| formula | symmetry | method | result |
|---|---|---|---|
| La2PdCu2 | C2/m | DFT-r2SCAN | interband contribution to ε2 at 3 eV 11; interband contribution to ε2 at 5 eV 6.0 |
| Au5Al2Sn2 | P-1, #2 | DFT-r2SCAN | interband contribution to ε2 at 3 eV 10; interband contribution to ε2 at 5 eV 4.3 |
| UCo3B2 | P6/mmm, #191 | DFT-r2SCAN | interband contribution to ε2 at 0.5 eV 47; interband contribution to ε2 at 0.75 eV 41; interband contribution to ε2 at 1 eV 39; interband contribution to ε2 at 1.25 eV 39; interband contribution to ε2 at 1.5 eV 38; interband contribution to ε2 at 2 eV 26 |
| CaNi3PtB | P6/mmm, #191 | DFT-r2SCAN | interband contribution to ε2 at 3 eV 13; interband contribution to ε2 at 5 eV 6.2 |
| Ti2Ni3Al | P4/mmm, #123 | DFT-r2SCAN | interband contribution to ε2 at 3 eV 18; interband contribution to ε2 at 5 eV 8.3 |
| LaPtGe | Imm2, #44 | DFT-r2SCAN | interband contribution to ε2 at 3 eV 16; interband contribution to ε2 at 5 eV 10 |
| La2Ni4AgSn3 | P-4m2, #115 | DFT-r2SCAN | interband contribution to ε2 at 0.5 eV 62; interband contribution to ε2 at 0.75 eV 30; interband contribution to ε2 at 1 eV 22; interband contribution to ε2 at 1.25 eV 19; interband contribution to ε2 at 1.5 eV 19; interband contribution to ε2 at 2 eV 14 |
| Pt7Sn3 | C2/m | DFT-r2SCAN | interband contribution to ε2 at 3 eV 17; interband contribution to ε2 at 5 eV 8.5 |